When a boron-on-phosphorus substitution in BaPdP (P213) (substitution level 1/16) is calculated with HSE06 hybrid DFT, the density of states within about 0.4 eV of the Fermi level is 0.340 states/eV per atom. We ran rVV10 on a neutral vacant selenium site (site 3 of 4) in W3VS4Se4 (P3m1) (calculated in a cell of 36 atoms) and found that its density of states within about 0.4 eV of the Fermi level is 0.169 states/eV per atom, its spin polarisation near the Fermi level is -29.44 %, its net spin moment of the cell is 2.62 μB and its largest spin moment on one atom is 0.797 μB. When a gallium-on-aluminum substitution (site 1 of 2) in Mg2Al3B10 (P6/mmm) (Ga doping level: 16.7%) is calculated with r2SCAN meta-GGA, the density of states within about 0.4 eV of the Fermi level is 0.106 states/eV per atom. When Ti5O2 (C2/c) is calculated with r2SCAN meta-GGA, the density of states within about 0.4 eV of the Fermi level is 0.601 states/eV per atom. We ran r2SCAN+SOC on neutral ruthenium on the tungsten site (site 3 of 3) in Ta6W5Ru (Immm) (calculated in a cell of 24 atoms) and found that its density of states within about 0.4 eV of the Fermi level is 0.479 states/eV per atom. When a bismuth-on-germanium substitution (site 2 of 3) in BaSrGe3 (C2/c) (substitution level 1/18) is calculated with r2SCAN meta-GGA, the density of states within about 0.4 eV of the Fermi level is 0.384 states/eV per atom. When a neutral vacant iridium site in BaIr (P63/mmc) (calculated in a cell of 32 atoms) is calculated with HSE06 hybrid DFT (remark: doubtful), the density of states within about 0.4 eV of the Fermi level is 0.530 states/eV per atom. We ran DFT-LDA on Ta2Nb2Cr3 (P3m1) and found that its density of states within about 0.4 eV of the Fermi level is 0.963 states/eV per atom.